* LaAs2O4I [P4/mmm]: SevenNet-0 (machine-learned potential) formation energy per atom -1.65 eV atom⁻¹
* TiWSSe₃ [P3m1, no. 156]: rev-vdW-DF2 formation energy per atom -0.85 eV atom⁻¹